First-principles data

Compound	Symmetry	Functional	Strongest infrared line wavenumber [cm-1]	Intensity of the strongest IR band [km/mol]	Total intensity of the IR-active modes [km/mol]	Highest infrared-active longitudinal optical mode frequency [cm-1]
Hf3SiO8	I-42m	r2SCAN	605	4004	11991	929
trigonal Sr5Bi2Te2S6	P-3m1, trigonal	r2SCAN+rVV10 and r2SCAN	191	1858	6692	290
thortveitite-type Sc2Ge2O7	C2/m, monoclinic	r2SCAN	705	1880	9589	1078
AgCuAl2Te4	I-4	r2SCAN+rVV10 and r2SCAN	315	624	1628	331
monoclinic MnFe(PO4)2	P21/m, monoclinic	r2SCAN+U and HSE06	1079	2325	11922	1229
cubic LaAu3Sc4O12	Im-3, cubic	r2SCAN	455	9921	19066	651
monoclinic Ag3SbSe2S2	C2, monoclinic	r2SCAN+rVV10 and r2SCAN	339	317	1182	354
monoclinic NbIrSe4	Cm, monoclinic	r2SCAN+rVV10 and r2SCAN	191	552	1172	325
Mn3Nb6O11	P-3m1	r2SCAN+U and HSE06	577	6478	18483	689
tetragonal Cd4BeS5	I-4, tetragonal	r2SCAN	479	1192	3663	507
wurtzite-stannite Cu2HgGeS4	-	r2SCAN	359	324	1866	392
monoclinic Rb2SiS3	C2/m, monoclinic	r2SCAN+rVV10 and r2SCAN	491	581	1578	626